First-principles data

r2SCAN predicts that an O atom (neighbours In at 2.10 Å (which has 5 O), In at 2.11 Å (3 O), In at 2.29 Å (6 O); 2.41 Å from the defect) at an O vacancy (charge 0; the missing O was bonded to 4 In; nearest metals In at 1.7 Å, In at 2.4 Å, In at 2.5 Å, In at 2.8 Å and Zn at 3.7 Å) in amorphous ternary oxide containing indium and zinc in a mole ratio of 2 to 1 (remark: not checked against measurements; a learned potential made the glass; includes a lasting rearrangement of the glass; with the core hole its sign may differ) has a ΔEB(O 1s, initial state) with respect to the pristine-film O average of -0.17 eV and a defect-induced initial-state shift in the O 1s binding energy of the same atom of 0.66 eV.
r2SCAN gives an O atom (bonded to 1 In, 1 Ga and 2 Zn; 3.96 Å from the defect) at an O vacancy holding one H (charge +1; as H on metal; the missing O was bonded to 1 In, 1 Ga and 1 Zn; nearest metals Ga at 1.9 Å, In at 2.1 Å, Zn at 2.2 Å, Ga at 3.5 Å and Zn at 3.6 Å) in amorphous phase of In-Ga-Zn-O with 1:4:1 cation stoichiometry (remark: not checked against measurements; a learned potential made the glass; without the cell's charged background, about 0.2 eV higher per unit of positive charge; with the core hole its sign may differ) a ΔEB(O 1s, initial state) with respect to the pristine-film O average of 0.24 eV and a defect-induced initial-state shift in the O 1s binding energy of the same atom of 0.11 eV.
r2SCAN predicts that an O atom (bonded to 2 In and 1 Ga; to 3 In and 1 Ga without the defect; 2.42 Å from the defect) at an O vacancy holding two H (charge 0; as two H on metals; the missing O was bonded to 1 In, 2 Ga and 1 Zn; nearest metals Ga at 1.7 Å, Zn at 1.8 Å, In at 2.2 Å, Ga at 3.1 Å and In at 3.7 Å) in amorphous phase of In-Ga-Zn-O with 2:1:1 cation stoichiometry (remark: not checked against measurements; a learned potential made the glass; with the core hole its sign may differ) has a ΔEB(O 1s, initial state) with respect to the pristine-film O average of -0.22 eV and a defect-induced initial-state shift in the O 1s binding energy of the same atom of -0.35 eV.
r2SCAN predicts that an O atom (of a hydroxyl; neighbours Zn at 2.04 Å (which has 5 O), Zn at 2.06 Å (4 O), In at 2.21 Å (5 O); H at 0.984 Å; 0.98 Å from the defect) at two interstitial H from a split H2 (charge 0; as one H on metal and a hydroxyl; the metals nearest to either H are Zn at 1.7 Å, In at 2.1 Å, Zn at 2.5 Å, Zn at 2.5 Å and In at 2.7 Å) in amorphous InGaZnO4 cooled from the melt at 270 K/ps (remark: not checked against measurements; a learned potential made the glass; with the core hole its sign may differ) has a ΔEB(O 1s, initial state) with respect to the pristine-film O average of 0.97 eV and a defect-induced initial-state shift in the O 1s binding energy of the same atom of 1.88 eV.
r2SCAN gives an O atom (bonded to 2 Ga and 1 Zn; 3.42 Å from the defect) at an O vacancy holding one H (charge +1; as H on metal; the missing O was bonded to 2 Ga and 1 Zn; nearest metals Ga at 1.5 Å, Ga at 2.1 Å, Zn at 2.3 Å, Ga at 3.3 Å and Ga at 3.4 Å) in amorphous ternary oxide containing gallium and zinc in a mole ratio of 1 to 1 (remark: not checked against measurements; a learned potential made the glass; without the cell's charged background, about 0.2 eV higher per unit of positive charge; with the core hole its sign may differ) a ΔEB(O 1s, initial state) with respect to the pristine-film O average of 0.08 eV and a defect-induced initial-state shift in the O 1s binding energy of the same atom of 0.03 eV.
r2SCAN gives an O atom (bonded to 2 In and 1 Zn; 3.18 Å from the defect) at an O vacancy (charge +2; the missing O was bonded to 3 In; nearest metals In at 2.3 Å, In at 2.5 Å, In at 3.2 Å, In at 3.6 Å and In at 3.7 Å) in amorphous ternary oxide containing indium and zinc in a mole ratio of 5 to 1 (remark: not checked against measurements; a learned potential made the glass; includes a lasting rearrangement of the glass; without the cell's charged background, about 0.2 eV higher per unit of positive charge; with the core hole its sign may differ) a ΔEB(O 1s, initial state) with respect to the pristine-film O average of -0.52 eV and a defect-induced initial-state shift in the O 1s binding energy of the same atom of -0.06 eV.
r2SCAN predicts that an O atom (bonded to 2 In and 1 Ga; 3.24 Å from the defect) at an O vacancy (charge +2; the missing O was bonded to 2 In and 1 Zn; nearest metals Zn at 1.9 Å, In at 2.2 Å, In at 2.3 Å, In at 3.2 Å and In at 3.5 Å) in amorphous phase of In-Ga-Zn-O with 10:1:1 cation stoichiometry (remark: not checked against measurements; a learned potential made the glass; without the cell's charged background, about 0.2 eV higher per unit of positive charge; with the core hole its sign may differ) has a ΔEB(O 1s, initial state) with respect to the pristine-film O average of 0.48 eV and a defect-induced initial-state shift in the O 1s binding energy of the same atom of 0.23 eV.
r2SCAN predicts that an O atom (bonded to 2 In, 1 Ga and 1 Zn; 3.85 Å from the defect) at interstitial H (charge -1; as H on metal; nearest metals Zn at 1.7 Å, Ga at 2.0 Å, In at 2.2 Å, In at 2.3 Å and Zn at 2.9 Å) in amorphous In-Ga-Zn oxide (In:Ga:Zn = 2:3:1) (remark: not checked against measurements; a learned potential made the glass; usually not the lowest form at this charge; without the cell's charged background, about 0.2 eV higher per unit of positive charge; with the core hole its sign may differ) has a ΔEB(O 1s, initial state) with respect to the pristine-film O average of 0.22 eV and a defect-induced initial-state shift in the O 1s binding energy of the same atom of 0.04 eV.
r2SCAN predicts that an O atom (bonded to 3 In and 1 Zn; 3.19 Å from the defect) at an O vacancy with one H 3.3 Å away (charge -1; as H on metal; the missing O was bonded to 3 In and 1 Zn; the metals nearest to the vacant site are In at 1.7 Å, In at 2.1 Å, In at 2.5 Å, In at 2.7 Å and Zn at 3.7 Å) in amorphous phase of In-Ga-Zn-O with 3:1:2 cation stoichiometry (remark: not checked against measurements; a learned potential made the glass; it may ionize in a larger cell; metals trap two of the electrons, and in HSE06 such forms are almost never as stable as charge +1; without the cell's charged background, about 0.2 eV higher per unit of positive charge; with the core hole its sign may differ) has a ΔEB(O 1s, initial state) with respect to the pristine-film O average of -0.21 eV and a defect-induced initial-state shift in the O 1s binding energy of the same atom of -0.07 eV.
r2SCAN predicts that an O atom (bonded to 2 Ga and 1 Zn; 3.19 Å from the defect) at an O vacancy holding one H (charge +1; as H on metal; the missing O was bonded to 2 Ga and 1 Zn; nearest metals Ga at 1.9 Å, Zn at 2.0 Å, Ga at 2.5 Å, Ga at 2.5 Å and Zn at 3.5 Å) in amorphous Ga-Zn oxide (Ga:Zn = 2:1) (remark: not checked against measurements; a learned potential made the glass; includes a lasting rearrangement of the glass; without the cell's charged background, about 0.2 eV higher per unit of positive charge; with the core hole its sign may differ) has a ΔEB(O 1s, initial state) with respect to the pristine-film O average of 0.12 eV and a defect-induced initial-state shift in the O 1s binding energy of the same atom of 0.36 eV.
r2SCAN gives an O atom (bonded to 3 Ga; 3.17 Å from the defect) at an O vacancy holding one H (charge -1; as H on metal; the missing O was bonded to 3 Ga; nearest metals Ga at 1.5 Å, Ga at 1.8 Å, Ga at 2.2 Å, Ga at 3.3 Å and Ga at 3.4 Å) in amorphous Ga2O3 (remark: not checked against measurements; a learned potential made the glass; metals trap two of the electrons; without the cell's charged background, about 0.2 eV higher per unit of positive charge; with the core hole its sign may differ) a ΔEB(O 1s, initial state) with respect to the pristine-film O average of 0.28 eV and a defect-induced initial-state shift in the O 1s binding energy of the same atom of 0.03 eV.
r2SCAN gives an O atom (bonded to 1 In and 2 Ga; 2.86 Å from the defect) at interstitial H (charge -1; as a hydroxyl; nearest metals Ga at 2.4 Å, Ga at 2.7 Å, Ga at 2.7 Å, Zn at 2.7 Å and Zn at 2.7 Å) in amorphous phase of In-Ga-Zn-O with 1:3:2 cation stoichiometry (remark: not checked against measurements; a learned potential made the glass; metals trap two of the electrons, and in HSE06 such forms are almost never as stable as charge +1; includes a lasting rearrangement of the glass; without the cell's charged background, about 0.2 eV higher per unit of positive charge; with the core hole its sign may differ) a ΔEB(O 1s, initial state) with respect to the pristine-film O average of 0.23 eV and a defect-induced initial-state shift in the O 1s binding energy of the same atom of 0.03 eV.
r2SCAN gives an O atom (bonded to 1 In, 1 Ga and 2 Zn; 2.68 Å from the defect) at an O vacancy holding one H (charge -1; as H on metal; the missing O was bonded to 3 In and 1 Zn; nearest metals In at 2.1 Å, Zn at 2.3 Å, In at 2.4 Å, In at 2.4 Å and In at 3.1 Å) in amorphous phase of In-Ga-Zn-O with 1:3:6 cation stoichiometry (remark: not checked against measurements; a learned potential made the glass; it may ionize in a larger cell; metals trap two of the electrons, and in HSE06 such forms are almost never as stable as charge +1; without the cell's charged background, about 0.2 eV higher per unit of positive charge; with the core hole its sign may differ) a ΔEB(O 1s, initial state) with respect to the pristine-film O average of -0.04 eV and a defect-induced initial-state shift in the O 1s binding energy of the same atom of -0.08 eV.
r2SCAN gives an O atom (bonded to 1 Ga and 3 Zn; 2.49 Å from the defect) (the lower in shift of 2 such) at an O vacancy holding one H (charge +1; as H on metal; the missing O was bonded to 5 Zn; nearest metals Zn at 1.9 Å, Zn at 2.3 Å, Zn at 2.3 Å, Zn at 2.4 Å and Zn at 2.7 Å) in amorphous ternary oxide containing gallium and zinc in a mole ratio of 1 to 5 (remark: not checked against measurements; a learned potential made the glass; without the cell's charged background, about 0.2 eV higher per unit of positive charge; with the core hole its sign may differ) a ΔEB(O 1s, initial state) with respect to the pristine-film O average of 0.28 eV and a defect-induced initial-state shift in the O 1s binding energy of the same atom of -0.14 eV.
r2SCAN gives an O atom (bonded to 1 In and 2 Ga; 2.92 Å from the defect) at an O vacancy (charge +2; the missing O was bonded to 2 In and 1 Zn; nearest metals In at 2.2 Å, In at 2.3 Å, Zn at 2.5 Å, Zn at 2.9 Å and Ga at 3.5 Å) in amorphous In-Ga-Zn oxide (In:Ga:Zn = 2:1:2) (remark: not checked against measurements; a learned potential made the glass; without the cell's charged background, about 0.2 eV higher per unit of positive charge; with the core hole its sign may differ) a ΔEB(O 1s, initial state) with respect to the pristine-film O average of 0.69 eV and a defect-induced initial-state shift in the O 1s binding energy of the same atom of 0.40 eV.
r2SCAN predicts that an O atom (bonded to 3 Ga; 2.62 Å from the defect) at interstitial H (charge +1; as a hydroxyl; nearest metals Ga at 2.5 Å, In at 2.6 Å, Ga at 2.6 Å, In at 2.6 Å and Ga at 2.7 Å) in amorphous ternary oxide containing indium and gallium in a mole ratio of 1 to 5 (remark: not checked against measurements; a learned potential made the glass; without the cell's charged background, about 0.2 eV higher per unit of positive charge; with the core hole its sign may differ) has a ΔEB(O 1s, initial state) with respect to the pristine-film O average of 0.09 eV and a defect-induced initial-state shift in the O 1s binding energy of the same atom of 0.20 eV.